DFT results

Crystal; Symmetry; Case; Theory; Lattice constant a [angstrom]; Cell parameter along the c axis [angstrom]; Minimum Al–Al separation [angstrom]
In2AlGa5As6Sb2; P3m1, no. 156; pair in the far arrangement; DFT-r2SCAN; 8.324; 13.74; 6.809